Computed values

Compound, Symmetry, System, Theory, Remark, Result
Ba3(VO)2(PO4)4, P-1, "C atom occupying an O lattice site, lattice site 2i, frac. coords [0.05, 0.48, 0.13]", r²SCAN with HSE06 band edges, further charges may be stable, emission width at 300 K (hole capture at charge +1) 0.68 eV
monoclinic AlNbO4, C2/m, "F on O's site, site 4i at 0.14 0 0.03", r²SCAN with HSE06 band edges, -, emission width at 300 K (hole capture at charge 0) 0.61 eV
ordered Mg0.5Zn0.5Se, Pmn2_1, Li atom occupying a Mg lattice site, r²SCAN+rVV10 with HSE06 band edges, further charges may be stable, emission width at 300 K (electron capture at charge 0) 0.39 eV
CsHoCdTe3, Cmcm, Cd on Ho's site, r²SCAN+rVV10 with HSE06 band edges, further charges may be stable, emission width at 300 K (electron capture at charge 0) 0.45 eV
CaSc2TiO6, R3, Sc on Ti's site, r²SCAN with HSE06 band edges, further charges may be stable, emission width at 300 K (electron capture at charge 0) 0.71 eV
Na5Nd4Si4O16F, I-4, "Cl atom occupying an O lattice site, 8g site at (0.11, 0.38, 0.03)", r²SCAN with HSE06 band edges, -, emission width at 300 K (hole capture at charge -1) 0.82 eV
zinc-blende InP, F-43m, B on P's site, DD-RSH-CAM, further charges may be stable, emission width at 300 K (hole capture at charge -2) 0.25 eV
cristobalite-like GeSe2, I-42d, Se vacancy, hybrid DFT (HSE06), -, emission width at 300 K (hole capture at charge -1) 0.39 eV